DFT results

r2SCAN meta-GGA run on Ti5Ta3N9 (P1) finished: mean interband contribution to Im ε between 800 and 2500 nm = 32.4, average 700–1350 nm optical absorption per particle volume for a small spherical nanoparticle in water = 3.4 μm² per μm³, average 400–700 nm optical absorption per particle volume for a small spherical nanoparticle in water = 36.9 μm² per μm³
r2SCAN meta-GGA run on Sm2RhAg (Fm-3m) finished: mean interband contribution to Im ε between 800 and 2500 nm = 19.8, average 700–1350 nm optical absorption per particle volume for a small spherical nanoparticle in water = 9.2 μm² per μm³, average 400–700 nm optical absorption per particle volume for a small spherical nanoparticle in water = 21.0 μm² per μm³
r2SCAN meta-GGA run on SrLaFeMoO6 (P21), wavelength: 633, thickness: 10 finished: mean interband contribution to Im ε between 800 and 2500 nm = 8.7
r2SCAN meta-GGA run on NdNi2Sb2 (I4/mmm) finished: mean interband contribution to Im ε between 800 and 2500 nm = 26.6, average 700–1350 nm optical absorption per particle volume for a small spherical nanoparticle in water = 6.0 μm² per μm³, average 400–700 nm optical absorption per particle volume for a small spherical nanoparticle in water = 18.6 μm² per μm³
r2SCAN meta-GGA run on CsCl-type PdIn finished: mean interband contribution to Im ε between 800 and 2500 nm = 1.8, average 700–1350 nm optical absorption per particle volume for a small spherical nanoparticle in water = 3.7 μm² per μm³, average 400–700 nm optical absorption per particle volume for a small spherical nanoparticle in water = 29.3 μm² per μm³
r2SCAN meta-GGA run on ZrPtBe (Pnma) finished: mean interband contribution to Im ε between 800 and 2500 nm = 35.8, average 700–1350 nm optical absorption per particle volume for a small spherical nanoparticle in water = 5.0 μm² per μm³, average 400–700 nm optical absorption per particle volume for a small spherical nanoparticle in water = 16.2 μm² per μm³
r2SCAN meta-GGA run on K6O (I4/mmm) finished: mean interband contribution to Im ε between 800 and 2500 nm = 4.2, average 700–1350 nm optical absorption per particle volume for a small spherical nanoparticle in water = 65.8 μm² per μm³, average 400–700 nm optical absorption per particle volume for a small spherical nanoparticle in water = 27.9 μm² per μm³
r2SCAN meta-GGA run on Ba2LaZnTe2 (P-3m1), wavelength: 633, thickness: 10 finished: mean interband contribution to Im ε between 800 and 2500 nm = 13.2